Computed values

| compound | system | theory | remark | result |
|---|---|---|---|---|
| the reaction Ru(CO)* → Ru* + CO* on Ru(10-15) | - | RPBE//rev-vdW-DF2 | this method puts whole depositions too far uphill | surface reaction energy ΔE, each adsorbate in its own cell 0.27 eV |
| amorphous InGaZnO4 with a surface OH density of 6.9 nm⁻² | C atom (in a molecule with no bond to the surface; bonded to 3 H and C; one of 2 alike) of intact adsorbed Ru(EtCp)2, coverage 0.86 per nm² | HSE06 ΔSCF on r2SCAN+rVV10 geometries | not checked against measurements; one small patch, and a learned potential made the glass; the surface is metastable, as it has a lower form | core-level C 1s binding-energy shift (relative to C bonded to 3 H and C in gaseous Ru(EtCp)2) -0.68 eV |